r2SCAN ΔSCF predicts that a metal with a share of the trapped electrons at an O vacancy holding one H (charge -1; with two electrons trapped on metals) in reduced-density amorphous InGaZnO<sub>4</sub> (ρ = 4.75 g cm⁻³) (remark: not checked against measurements; a learned potential made the glass; some sites may ionize in a larger cell; some sites aren't minima in HSE06; most sites are probably less stable than at charge +1) has a 1σ scatter in ΔE<sub>B</sub>(Ga 2p) over 5 sites where the atom is Ga of 0.39 eV.